DFT results

crystal; symmetry; case; functional; result
spinel Sc2ZnO4; -; Pb-on-Sc substitution (Pb_Sc), 1 out of 8; r²SCAN; "unit-cell parameter a 8.818 Å; average nearest-neighbor distance at the 6-coordinate dopant site 2.311 Å; volume change per atom 3.165 %"
HfVS2Se2; -; 2D form; GGA-PBEsol; "unit-cell parameter a 3.453 Å; b-axis lattice constant 5.995 Å; out-of-plane distance between the outermost atoms 3.091 Å"
monoclinic Ga5Al3N7P; Cm; Mn-on-Al substitution (Mn_Al) (site 2 of 3), 1 out of 6; r²SCAN; "unit-cell parameter a 12.11 Å; b-axis lattice constant 3.191 Å; length of lattice vector c 11.34 Å; average nearest-neighbor distance at the 4-coordinate dopant site 2.090 Å; volume change per atom 0.843 %"
rhombohedral In7PAs4Sb2; R3m; -; r²SCAN; "unit-cell parameter a 4.388 Å; length of lattice vector c 75.42 Å"
monoclinic Sn4S6SeTe; Cm; -; r²SCAN; "unit-cell parameter a 12.90 Å; b-axis lattice constant 7.684 Å; length of lattice vector c 7.467 Å"
orthorhombic YLu2Sc3Pd6; Immm; -; r²SCAN; "unit-cell parameter a 4.772 Å; b-axis lattice constant 6.736 Å; length of lattice vector c 14.32 Å; ρ 8.745 g/cc; nearest-neighbor distance averaged over all atoms 2.886 Å; average distance d_avg from Lu to the 8 nearest atoms 2.904 Å"
hexagonal Mo3VS6Se2; P-6m2; Sb-on-S substitution (Sb_S) (site 2 of 3), 1 out of 18; rVV10; "unit-cell parameter a 3.260 Å; length of lattice vector c 25.32 Å; average nearest-neighbor distance at the 3-coordinate dopant site 2.815 Å; volume change per atom 1.660 %"
tetragonal AuSn5P4; I4/mmm; -; r²SCAN; "unit-cell parameter a 3.951 Å; length of lattice vector c 27.88 Å; ρ 6.978 g/cc; nearest-neighbor distance averaged over all atoms 2.738 Å; shortest interatomic distance 2.717 Å"